Computed values

SevenNet-l3i5 (machine-learned potential) gives Ta2Mo (P4/nmm) a compression modulus of 204 GPa.

PBEsol predicts that MgCu3Ga2 (P63/mmc) has a compression modulus of 102 GPa.

rVV10 gives monoclinic ZrSnS2Te2 (Pm) a compression modulus of 27 GPa.

PBEsol gives tetragonal Hf2Ti2BiSb (I4mm) a compression modulus of 123 GPa.